With ωB97X-D3(BJ), we obtain for the transition state of the gas-phase oxidative addition NbHCp2 + CH3OH → NbH2(CH3O)Cp2 (singlet path) an absolute value of the imaginary frequency of 1308 cm^-1 and a total Hirshfeld charge of the reactant 1 fragment of 0.20 e.